DFT-PBEsol run on Hf2Ta3VC6 [C2/m], (100) surface, 4.7 Å film finished: density of states within about 0.2 eV of the Fermi level = 0.662 states/eV per atom